Simulation summary

wurtzite GaN (P63mc), F on N's site next to Fe on Ga's site, charge +1, spin 2, about Cs symmetry, nucleus: Ga with 4 N at 1.91 to 1.96 Å, 3.22 Å from the atom with the most spin, mean of 2 alike by PBEsol on HSE06 geometries (remark: the isotropic part lacks core polarization) → ⁶⁹Ga isotropic hyperfine coupling 19.1 MHz, ⁶⁹Ga anisotropic hyperfine parameter b (A∥ = a + 2b) 1.42 MHz
β-gallia (C2/m), tungsten at the gallium position, charge 0, spin 3/2, on the Ga site with 6 O at a mean 2.00 Å, about Cs symmetry, nucleus: Ga with 4 O at 1.82 to 1.86 Å, 3.4 Å from the atom with the most spin, mean of 2 alike by PBEsol on HSE06 geometries (remark: the isotropic part lacks core polarization) → ⁶⁹Ga isotropic hyperfine coupling 46.4 MHz, ⁶⁹Ga anisotropic hyperfine parameter b (A∥ = a + 2b) 0.98 MHz